DFT results

According to r²SCAN+rVV10, SrAl₄Te₇ (Pmn2₁) has a V/N of 34.0 Å³ per atom.

At the r²SCAN level, LuSc₂Hf₆ (Cmcm) shows a ρ of 10.62 g/cc, a formation energy with respect to competing phases of 26 meV per atom, a cohesive energy per atom of 5.60 eV atom⁻¹ and a total DOS at the Fermi energy of 0.80 per eV per atom.

According to r²SCAN, tetragonal Na₃SbS₄ has a ρ of 2.84 g/cc, a formation energy with respect to competing phases of -15 meV per atom and a cohesive energy per atom of 3.14 eV atom⁻¹.

According to r²SCAN+rVV10, Bi₂Cd₂Zr₃S₁₁ (P-3m1) has a ρ of 5.05 g/cc, a formation energy with respect to competing phases of 42 meV per atom and a cohesive energy per atom of 4.46 eV atom⁻¹.

According to r²SCAN, Ni₂ZnB (C2/m) (treated as non-magnetic) has a ρ of 8.15 g/cc, a cohesive energy per atom of 4.53 eV atom⁻¹ and a total DOS at the Fermi energy of 0.34 per eV per atom.

According to r²SCAN+rVV10, Sb₂SeS₂ (P2₁) has a V/N of 28.6 Å³ per atom.

According to r²SCAN, MnCo₄P (P4/nmm) has a theoretical band gap of 0.00 eV.

According to r²SCAN+rVV10, NaBaInSb2 (I-4m2) has a magnetic moment per atom of 0.00 μ_B/atom.

At the r²SCAN+rVV10 level, Ba2La2Cu2Tc2O11 (P4/mmm) shows an E_f of -2.46 eV atom⁻¹.

At the r²SCAN level, Fe2CrSi (Fm-3m) shows a ρ of 7.43 g/cc and a cohesive energy per atom of 4.45 eV atom⁻¹.

At the rev-vdW-DF2 level, CsMoO₃ (P4mm) shows a magnetic moment per atom of 0.00 μ_B/atom.

According to r²SCAN+rVV10, CaLaAs (I4/mmm) has a magnetic moment per atom of 0.00 μ_B/atom.